Computed values

With PBE+U, we obtain for orthorhombic Sr3CoVO7 (Aea2) a net spin moment of 0.0 μB per atom.
Calculations on beta-FeB (↑↓↑↓ spin stacking of (010) planes) with LDA yield a net spin moment of 0.0 μB per atom. When FeB (Pnma) is measured, the saturation moment per atom is 0.56 μB (extrapolated to 0 K).